| formula | space group | system | theory | result |
|---|---|---|---|---|
| CH4N2S (thiourea) | No. 113 | - | HSE06+D3 | m_e* 1.65 m_e |
| WMn2 | No. 227 | - | PBEsol+SOC | electronic density of states near the Fermi level (within about 0.2 eV) 1.192 states/eV per atom |
| CdGeO3 (cadmium metagermanate) | No. 167 | - | HSE06 | computed smallest valence-to-conduction band gap at the same k-point 2.872 eV |
| SrLa2Te2F4 | I4/mmm | -1% uniaxial strain along [001] | PET-OMat-S (machine-learned potential) | energy relative to the unstrained structure 0.495 meV/atom; tension-positive uniaxial stress -0.722 GPa |
| VTaCS2 | No. 156 | - | LDA | computed E_g 0.0 eV |
| HgSiS | No. 156 | - | HSE06 | computed E_g 0.7 eV |
| CoIn2Ni9 | No. 123 | - | MACE-MPA-0 (machine-learned potential) | volume 12 Å^3/atom |
| ZrTi3O8 | No. 6 | uniaxially strained by +2.4% along [010], zero transverse strain | r2SCAN | computed smallest valence-to-conduction band gap at the same k-point 2.937 eV |